{"compound": "amorphous form of InGaZnO4", "system": "Ga atom (neighbours O at 1.81, 1.83, 1.86 and 1.90 Å; nearest metal Zn at 2.93 Å; 3.64 Å from the defect) at interstitial H (charge +1; as a hydroxyl; nearest metals In at 2.6 Å, In at 2.7 Å, Ga at 3.0 Å, Ga at 3.0 Å and Zn at 3.4 Å)", "method": "LAK on r2SCAN geometries", "remark": "such values missed their lab check; a learned potential made the glass; the sign means little, as η is near 1", "⁷¹Ga quadrupolar coupling constant C_Q [MHz]": 13.9, "asymmetry parameter η of the electric field gradient tensor": 0.94}
{"compound": "α-cristobalite SiO2(101) with 4.9 single silanols per nm²", "system": "reaction O-H* + Hf(MeCp)2Me(OMe) → O-Hf(MeCp)2Me* + MeOH (first ligand exchange), 1.63 nm² cell", "method": "r2SCAN+rVV10", "remark": "not checked against measurements", "pre-reaction adsorption energy, negative when bound [eV]": -1.11, "reaction energy ΔE, separated reactants → separated products [eV]": -0.70, "energy change from the separated reactants to the separated products, at the energetically preferred site found [eV]": -0.83, "energy of the adsorbed products relative to the separated reactants, before desorption [eV]": -1.41, "desorption energy of the volatile product [eV]": 0.71}